Simulation summary

* CaAuBF10 [P3]: r²SCAN+rVV10 rigidity modulus 5 GPa, E 13 GPa
* SrCN2 (strontium cyanamide) [Pa-3]: r²SCAN+rVV10 rigidity modulus 24 GPa, E 63 GPa
* Al4Pt3Ni [R3]: r²SCAN rigidity modulus 84 GPa, E 221 GPa
* Ga4Zr5Si [Cmcm]: r²SCAN rigidity modulus 79 GPa, E 196 GPa
* Si3As2O9 [I-43m]: r²SCAN rigidity modulus 48 GPa, E 126 GPa
* Cu2RaO4 [P4/mnc]: r²SCAN+U rigidity modulus 24 GPa, E 62 GPa
* La3GeTe2 [I4/mmm]: r²SCAN rigidity modulus 30 GPa, E 77 GPa
* chalcopyrite BeCN2: r²SCAN rigidity modulus 307 GPa, E 704 GPa
* Al4GaTi2Ge [C2/m]: PBEsol rigidity modulus 92 GPa, E 218 GPa
* GdW3(N3)24 [P3]: r²SCAN+rVV10 rigidity modulus 5 GPa, E 13 GPa
* Cs2As6Te [P-1]: r²SCAN+rVV10 rigidity modulus 5 GPa, E 13 GPa
* SnBaO [P4/nmm]: r²SCAN+rVV10 rigidity modulus 17 GPa, E 46 GPa